PBE run on TlSbSn2O6 (Amm2) (remark: doubtful: it includes the strain energy of another functional's geometry) finished: E_form = -1.05 eV atom⁻¹
PBEsol run on AlLa2ScO6 (R3) finished: E_form = -3.29 eV atom⁻¹
PBE run on ordered AlSb0.5As0.5 (P-4m2) finished: E_form = -0.29 eV atom⁻¹
PBEsol run on AlInSc5N7 (Cm) finished: E_form = -1.60 eV atom⁻¹
rVV10 run on Al2Ga2Ca (C2/m) (remark: doubtful: it includes the strain energy of another functional's geometry) finished: E_form = -0.26 eV atom⁻¹
PBEsol run on HfSn3S4O4 (Cmmm) (remark: doubtful: it includes the strain energy of another functional's geometry) finished: E_form = -1.12 eV atom⁻¹
MACE-MPA-0 (machine-learned potential) run on HgLa2GeO6 (P4/mmm) finished: E_form = -2.06 eV atom⁻¹
LDA run on Ru2PS (Pmm2) finished: E_form = -0.27 eV atom⁻¹
PET-OMat-S (machine-learned potential) run on Zn2VLa (P4/mmm) (remark: not the ground state) finished: E_form = 0.05 eV atom⁻¹
PET-OMAD-S (machine-learned potential) run on ordered YSc0.5In0.5N2 (R-3m) finished: E_form = -1.40 eV atom⁻¹
PBEsol run on MgPbSSe (P3m1) finished: E_form = -0.76 eV atom⁻¹
LDA run on Al4InBN6 (P3m1) finished: E_form = -1.22 eV atom⁻¹